Simulation summary

Q: What does r²SCAN give for Cu2Au3Zn4 (space group Immm)?
A: The unsigned quadrupole coupling constant (QCC) of Zn is 12.1 MHz and the highest pure quadrupole resonance frequency of zinc is 3.21 MHz.

Q: What does r²SCAN give for GaIr$_2$BaB (space group I4mm, no. 107)?
A: The bulk modulus B$_0$ is 82 GPa.

Q: What does r2SCAN+rVV10 give for Y$_2$P (space group R$\bar{3}$m, no. 166) (remark: metallic, and in good metals electrons carry most of the heat)?
A: The ratio of bulk to shear moduli (K/G) is 1.91, the compressional wave velocity is 4.85 km/s, the transverse speed of sound is 2.69 km/s, the v$_m$ is 3.00 km/s, the θ$_{Debye}$ is 296 K and the theoretical minimum κ$_L$ is 0.63 W/m·K.

Task: estimate the r2SCAN+rVV10 result for C10H6F3LiN6 (space group P-1).
Answer: C 2p orbital occupancy per atom 2.4, occupied C 2p band center relative to the valence band maximum -4.94 eV, N 2p orbital occupancy per atom 3.6, occupied N 2p band center relative to the valence band maximum -3.06 eV, H 1s orbital occupancy per atom 0.6 and occupied H 1s band center relative to the valence band maximum -5.04 eV

Task: estimate the GW (G0W0 from r2SCAN) result for AlSr$_3$HO$_4$ (space group I4/mcm, no. 140).
Answer: computed bandgap energy 7.27 eV

Task: estimate the r²SCAN result for AgBaGe (space group Imm2, no. 44).
Answer: Ba-5d N(E$_F$) per eV per Ba atom 0.20, Ag-4d N(E$_F$) per eV per Ag atom 0.020, Ge-4s N(E$_F$) per eV per Ge atom 0.035 and Ge-4p N(E$_F$) per eV per Ge atom 0.16

Q: What does r2SCAN+U give for WVAlO$_6$ (space group P$\bar{3}$1c, no. 163)?
A: The C11 is 378 GPa, the C12 is 188 GPa, the C13 is 124 GPa, the C33 is 267 GPa, the C44 is 52.2 GPa and the C15 is -35.5 GPa.

Q: What does r²SCAN give for Cu$_2$Pd$_4$Mg$_2$B (space group I4/mmm, no. 139)?
A: The lightness (L*) is 82, the redness (a*) is -1, the colour coordinate b* is 11 and the CIELAB chroma is 11.

Task: estimate the r²SCAN result for Zn$_3$Ni$_2$ (space group R$\bar{3}$m, no. 166).
Answer: mean atomic volume 12.0 Å^3/atom

Task: estimate the HSE result for OsTlRbCl$_6$ (space group C2, no. 5).
Answer: computed bandgap energy 1.56 eV

Q: What does r2SCAN+rVV10 give for lanthanum ditelluride (LaTe$_2$) (space group Pma2, no. 28)?
A: The mass density is 6.81 g/cc.
Experiment gives LaTe2 (Fe2As structure, P4/nmm) a density of 6.82 g/cm³.

Q: What does r²SCAN give for La2Pt9In (space group Cmmm)?
A: The ΔH$_f$ is -0.87 eV/atom.